First-principles data

Crystal & Functional & Remark & log10 kf(200 °C) in s⁻¹ & log10 kf(300 °C) in s⁻¹ & log10 kf(400 °C) in s⁻¹ \\
\hline
elementary step AlF2I* → AlFI* + F* at the Al/Ni-terminated (110) surface of NiAl & harmonic transition-state theory on RPBE//rev-vdW-DF2 & a bond is so stretched that an adsorbate may be little more than its pieces & 6.6 & 7.6 & 8.3 \\